Simulation summary

| compound | symmetry | system | method | remark | bulk defect level (+1/0) above Ev [eV] | bulk defect level (0/-1) above Ev [eV] | bulk defect level (-1/-2) above Ev [eV] |
|---|---|---|---|---|---|---|---|
| Si | Fd-3m | Zn on Si's site at the Frank partial of interstitial type, Burgers vector 1/3⟨111⟩, line along ⟨110⟩, fault plane (111), core structure: 5/7 ring, with every atom fourfold, one defect per 15.4 Å of line | r²SCAN | not checked against measurements | 0.01 | 0.16 | 0.45 |